Calculated properties

| crystal | space group | case | functional | remark | result |
|---|---|---|---|---|---|
| amorphous Ga2O3 | - | O atom (neighbours Ga at 1.81 Å (which has 4 O), Ga at 1.81 Å (4 O); 2.89 Å from the defect) at an O vacancy (charge 0; the missing O was bonded to 3 Ga; nearest metals Ga at 1.4 Å, Ga at 1.5 Å, Ga at 2.3 Å, Ga at 3.2 Å and Ga at 3.6 Å), 1 eV broadening, energy scale calibrated to ZnO's measured peak | r2SCAN with half a core hole | such values missed their lab check; a learned potential made the glass | O K-edge absorption threshold (taken at a cross-section of 0.25 Mb) 532.11 eV; O K-edge absorption centroid position in the 528–548 eV window 538.60 eV; location of the 1st of 2 maxima in the O K-edge absorption cross-section 536.4 eV; position of the 2nd of 2 oxygen K-edge absorption peaks 546.7 eV |
| Hf | P63/mmc | I2 stacking fault on (0001), under 2% compressive biaxial strain in the plane | RPBE on r2SCAN geometries | not checked against measurements | planar fault energy 277 mJ/m² |
| a-InGaZnO4 obtained at a quenching rate of 3 K ps⁻¹ | - | Zn atom (bonded to 4 O; to 5 O without the defect; 2.53 Å from the defect) at an O vacancy (charge +2; the missing O was bonded to 1 In, 1 Ga and 2 Zn; nearest metals Ga at 1.9 Å, In at 2.1 Å, Zn at 2.5 Å, Zn at 2.5 Å and In at 3.7 Å) | DFT-r2SCAN | such values missed their lab check; a learned potential made the glass | QCC C_Q for Zn-67 16.2 MHz; asymmetry parameter of the nuclear quadrupole interaction 0.14 |
| orthorhombic Hf0.5Zr0.5O2 sandwiched between W(001) electrodes | - | W atom (bonded to 13 W at 2.66 to 3.27 Å and 1 Zr at 3.58 Å; 1.5 Å into the electrode from the electrode's outer plane that the polarization points away from) in a stack | DFT-r2SCAN | one small model of the interface | net atomic charge of W from Bader analysis of the ground state 0.08 e |
| an O vacancy near the interface of Al2O3 on Ge(001) | - | 1.4 Å into the amorphous Al2O3 from interface 1, the upper (001) face of Ge against Al2O3, at a site bonded to 1 Al + 1 Ge | DFT-HSE06 | one site in one model; includes a wider rearrangement of the stack; not converged with the cell's size; a lower structure may be missing; this method missed its lab check; includes rebonding | ΔQ between the relaxed geometries of charge states +2 and 0 28.7 amu^½ Å |
| gas-phase dissociation BH3(py)⁺ → BH3⁺ + pyridine | - | py: pyridine | ωB97M-V//ωB97X-D3(BJ) | not checked against measurements | E_diss at 0 K 4.80 eV |
| gallium nitride (GaN) | - | N on the Ga site, charge +3, spin 1/2, about Cs symmetry, nucleus: N with 3 N at 1.30 to 1.39 Å, part of the defect, 2.92 Å from the atom with the most spin | DD-PBE0 on HSE06 geometries | - | isotropic hyperfine parameter A_iso of ¹⁴N 1.55 MHz; ¹⁴N anisotropic hyperfine constant b (A∥ = a + 2b) 0.59 MHz; e²Qq/h (¹⁴N) -0.60 MHz; Voronoi spin population of the atom 0.011 electrons |
| [Ce(HO2)2(H2O)5]2+ cation in aqueous media | - | tricapped trigonal prismatic, singlet, ligand bound by 2 O and 2 OH, protonated at coordinated O ×2; ligand, in any protonation state: peroxide | B3LYP-D4/C-PCM with 12 explicit outer waters | - | average Ce–O(ligand) bond length 2.195 Å; mean bond length from Ce to the ligand's OH 2.466 Å; average cerium–water bond length 2.524 Å; number of hydrogen bonds donated to outer-sphere water molecules 11; number of hydrogen bonds accepted from outer-sphere water molecules 3 |
| Br–Pt pair (neutral atoms, isolated) | - | lowest-energy state found, ratio of the interatomic potential to the unscreened nuclear repulsion | scalar-relativistic r2SCAN | not checked against measurements | Coulomb screening factor for atoms 0.35 Å apart 0.0830; Coulomb screening factor for atoms 0.4 Å apart 0.0652; Coulomb screening factor for atoms 0.45 Å apart 0.0518; Coulomb screening factor for atoms 0.5 Å apart 0.0409; Coulomb screening factor for atoms 0.6 Å apart 0.0259; Coulomb screening factor for atoms 0.7 Å apart 0.0172 |
| amorphous gallium zinc oxide with an atomic Ga:Zn ratio of 1:2 | - | H atom (of a hydroxyl; nearest O at 0.980 and 1.97 Å; its O has Zn at 1.97 Å (which has 4 O), Zn at 2.01 Å (5 O), Zn at 2.05 Å (4 O)) at interstitial H (charge +1; as a hydroxyl; nearest metals Zn at 2.3 Å, Zn at 2.4 Å, Ga at 2.5 Å, Zn at 2.5 Å and Zn at 2.6 Å) | HSE06 on r2SCAN geometries | such values missed their lab check, which had only other elements; a learned potential made the glass | quadrupolar coupling C_Q(²H) 0.249 MHz; asymmetry parameter of the nuclear quadrupole interaction 0.05 |
| initially bare Cu(110), after adsorbing 2.8 I per nm² | - | reaction I(g) → I(surface), 0.72 nm² cell | r2SCAN+rVV10 | this method missed its lab check | average ΔE of reaction over the coverage range from zero to the present coverage -3.36 eV |
| C2H2 + O → CHC + OH reaction with all species adsorbed on Pt(111) | - | - | harmonic transition-state theory on rev-vdW-DF2 | this method missed its lab check on barriers | log10 of the forward rate constant in s⁻¹ at 200 °C, per site at unit coverages -0.9; log10 of the forward rate constant in s⁻¹ at 300 °C, per site at unit coverages 1.6; log10 of the forward rate constant in s⁻¹ at 400 °C, per site at unit coverages 3.4; 300 °C reverse rate constant per site at unit coverages, log10(k/s⁻¹) 6.6 |
| W(110) (clean surface) | - | reaction Hf(MeCp)2Me(OMe) → C14H19HfO* + H* (by C-H scission; Hf(MeCp)2Me(OMe) = methoxo(methyl)bis(methylcyclopentadienyl)hafnium) at a full inhibitor layer of butylphosphonic acid (bound by BuPO3H2 → PC4H10O3* + ½ H2; 5.4 per nm²), less one molecule per cell,, at a gas pressure of 10 Pa, in a 1.48 nm² simulation cell | transition-state theory on r2SCAN+rVV10 | not checked against measurements; from a constrained structure, not a true saddle; the final products' energy is unknown; the reference layer relaxed to a lower form; with estimated vibrations | common logarithm of the net per-site reaction rate in s⁻¹ at 150 °C, competition from other reactions ignored -47.0; common logarithm of the net per-site reaction rate in s⁻¹ at 250 °C, competition from other reactions ignored -38.9; common logarithm of the net per-site reaction rate in s⁻¹ at 350 °C, competition from other reactions ignored -33.3 |
| amorphous Al2O3 with an amorphous ZrO2 overlayer | - | O atom (bonded to 1 H at 0.98 Å and 2 Al at 1.77 to 1.92 Å; bonded to the added H; 2.6 Å into the amorphous Al2O3 from the interface) at interstitial H (charge +1; 1.6 Å into the amorphous Al2O3 from the interface) in a stack | PBEsol ΔSCF on HSE06 geometries | atoms' shifts narrowly missed their lab check; one small model of the interface | O 1s BE shift vs. the same atom without the defect 2.19 eV; initial-state component of the O 1s CLS vs. the same atom in the defect-free cell 1.82 eV; final-state relaxation contribution to the O 1s BE shift vs. the same atom with no defect 0.37 eV |
| hydroxylated m-ZrO2(-111) with 4.5 bridging OH/nm² | - | MoO2Cl2 adsorbed on a full inhibitor layer of aniline (bound by aniline + OH* → C6H6N* + H2O; 2.3 per nm²), less one molecule per cell,, A = 1.33 nm² per cell | transition-state theory on optB88-vdW//r2SCAN+rVV10 | not checked against measurements; with estimated vibrations | Arrhenius parameter Ea of molecular desorption at 400 °C 1.98 eV; log10 of the rate constant for non-dissociative desorption in s⁻¹ at 250 °C -0.4; log10 of the rate constant for non-dissociative desorption in s⁻¹ at 400 °C 3.9; log10 of the rate constant for non-dissociative desorption in s⁻¹ at 550 °C 6.6 |
| zinc oxide (ZnO) | - | substitutional La on the Zn site, defect charge +1, conc. 1E20 cm-3, w/o free-carrier scattering, directional avg. | PBEsol (partly with r2SCAN force constants) + T-matrix and Boltzmann transport | the same calculation in r2SCAN missed its lab check on dopants that give free carriers; the defect's scattering is probably a little low | lattice thermal conductivity at room temperature with a boundary scattering length of 20 nm 8.42 W m⁻¹ K⁻¹; lattice thermal conductivity at room temperature with a boundary scattering length of 100 nm 14.0 W m⁻¹ K⁻¹; lattice thermal conductivity at room temperature with a boundary scattering length of 1000 nm 19.4 W m⁻¹ K⁻¹ |
| reaction Rh(acac)(CO)2* + O* → Rh(acac)(CO)* + CO2* on Rh(111) precovered with 7.6 O per nm² | - | 1.57 nm² cell, acac: acetylacetonate | r2SCAN+rVV10//rev-vdW-DF2 | the same calculation in rev-vdW-DF2 missed its lab check on clean surfaces' barriers; the layer rearranges into a higher form than its reference, and a lower one may exist; the search may have missed a lower arrangement of the layer; the barrier may be too low, as DFT didn't follow the whole path; DFT didn't follow the whole path; the slab's lower magnetic state isn't used | energy barrier measured from the isolated adsorbed reactants 0.81 eV |
| single iridium adatom on two pseudomorphic layers of Pt on Ir(111) | - | - | r2SCAN+rVV10 | this method missed its lab check on metal adatoms; functionals disagree on its spin; the added element's arrangement is assumed | adatom adsorption energy, E_ads = E(slab+atom) − E(slab) − E(atom) -4.444 eV |
| amorphous In-Ga-Zn oxide (In:Ga:Zn = 10:1:1) | - | O atom (bonded to 4 In; 3.19 Å from the defect) at interstitial H (charge -1; as a hydroxyl; nearest metals In at 2.4 Å, In at 2.5 Å, In at 2.6 Å, In at 2.7 Å and In at 2.9 Å) | HSE06 on r2SCAN geometries | such values missed their lab check; a learned potential made the glass; the structure isn't a minimum in HSE06; it may ionize in a larger cell; metals trap two of the electrons, and in HSE06 such forms are almost never as stable as charge +1; includes a lasting rearrangement of the glass | NQCC C_Q for ¹⁷O 3.59 MHz |
| SiHCl3 adsorbed on a bare CoSi2(111) slab with a Si-Co-Si surface trilayer | - | coverage 0.91 per nm², reacted: split into SiCl2 (on Co and Si), H (on Si) and Cl (on Co and Si), 1 Si-H and 1 Si-Cl bonds opened | vdW-DF2 | not checked against measurements; other products may be lower | E_ads for reactive adsorption from the gas phase (negative if exothermic) -0.10 eV |
| amorphous multicomponent oxide with In, Ga and Zn cations in a mole ratio of 2:1:3 | - | O atom (bonded to 2 In and 1 Ga at 1.79 to 2.20 Å), melt-quench model no. 2, without defects | r2SCAN with semicore states | such values missed their lab check; a learned potential made the glass | NQCC C_Q for ¹⁷O 4.88 MHz |
| the reaction Si2H6* → 2 SiH3* on Mo(110) precovered with 4.5 N(CH3)2 per nm² | - | 1.12 nm² cell | r2SCAN+rVV10//rev-vdW-DF2 | the same calculation in rev-vdW-DF2 missed its lab check on clean surfaces' barriers; it may split as it lands; only an estimate, as no saddle converged | forward barrier Ea,fwd, referenced to the adsorbed reactant 0.70 eV |
| atomic O on the Si-terminated tetragonal MoSi2(112) surface | - | 1.2 × 10¹⁴ O atoms/cm², lowest-energy position | r2SCAN+rVV10 on rescaled rev-vdW-DF2 geometries | the same calculation in rev-vdW-DF2 missed its lab check on pure metals | ΔE_ads for H2O(g) + * → O* + H2(g) (negative if exothermic) -1.00 eV |
| AlN(10-10) with NH2 on every surface Al and H on every surface N, one per atom | - | reaction N-H* + AlMe3 → N-AlMe2* + CH4 (first ligand exchange), A = 0.93 nm² per surface cell | HSE06-D3(BJ)//r2SCAN+rVV10 | not checked against measurements; includes a rearrangement after desorption; other bonds change too | desorption energy E_des (gaseous product) -0.05 eV |
| P42/nmc tetragonal ZrO2, Gd on 6.25% of cation sites, compensating O vacancies on 1.56% of O sites | - | +2% biaxial strain relative to the polar phase's (001) plane, lowest-energy orientation for this phase, one Zr30Gd2O63 SQS cell | DFT-r2SCAN | not checked against measurements; the tetragonal cell is distorted, and is tetragonal only on average | average high-frequency dielectric constant ε∞ 4.82 |
| Hf(NMe2)4 adsorbed on bare β-Mo2N(001) | - | coverage 0.69 per nm², intact | rev-vdW-DF2 | the same calculation in r2SCAN+rVV10 missed its lab check; the surface is metastable, as it has a lower form | adsorption energy E_ads (negative = exothermic) -3.57 eV |
| Rh_ad on Rh/Si-terminated RhSi(010) (MnP type) | - | ideal, unreconstructed surface | RPBE + transition-state theory with r2SCAN vibrations | the same calculation in r2SCAN missed its lab check on pure metals' adatoms; a lower path may exist | log10 D_defect (cm²/s) at 300 °C, ⊥ [100] -19.7; log₁₀ δD (surface mass transport, cm³/s, 100 °C, across [100], stoichiometric) -42.3; log₁₀ δD (surface mass transport, cm³/s, 300 °C, across [100], stoichiometric) -30.5; log₁₀ δD (surface mass transport, cm³/s, 400 °C, across [100], stoichiometric) -27.2 |
| F–Cr pair (neutral atoms, isolated) | - | lowest state found, referenced to the free atoms | scalar-relativistic MP2 | not checked against measurements; less sure, as one determinant describes the pair poorly | E_int at R = 0.2 Å 4407.0 eV |
| elementary step AlH2(CH2CHCH2)* → AlH(CH2CHCH2)* + H* at the Al/Ir-terminated (110) surface of IrAl | - | - | harmonic transition-state theory on optB88-vdW//rev-vdW-DF2 | the same calculation in rev-vdW-DF2 missed its lab check on barriers; a bond is so stretched that an adsorbate may be little more than its pieces | lg(k_fwd/s⁻¹) at 200 °C 12.1; lg(k_fwd/s⁻¹) at 300 °C 12.3; lg(k_fwd/s⁻¹) at 400 °C 12.4 |
| freestanding (001)-oriented tetragonal Hf0.5Zr0.5O2 (P42/nmc) thin film with a thickness of 5 cation layers | - | bare slab with cations ordered in alternating Hf and Zr planes, Miller indices for a 3.6 × 3.6 × 5.2 Å cell | one-shot HSE06 on r2SCAN+rVV10 orbitals and geometries | not checked against measurements | specific surface energy (mean of both faces) 1.29 J/m^2; E − E(bulk monoclinic P21/c) 538.5 meV per cation; bulk energy of the parent phase with respect to monoclinic P21/c bulk 125.5 meV per cation |
| one Ga atom on free-standing pristine monolayer 1H-NbS2 | - | at the transition state for passing through | rev-vdW-DF2 | - | energy penalty for distorting the sheet 4.86 eV |
| gas-phase reaction Ga(NEt2)3 + H2S → Ga(NEt2)2(SH) + HNEt2 | - | - | PBE0-D3(BJ) | - | imaginary frequency of the transition state (absolute value) 182 1/cm; interatomic distance between sulfur and hydrogen in the transition state, for the bond that breaks 1.436 Å; interatomic distance between gallium and nitrogen in the transition state, for the bond that breaks 1.899 Å; d(N-H) of the forming bond in the transition state 1.697 Å; d(Ga-S) of the forming bond in the transition state 2.831 Å |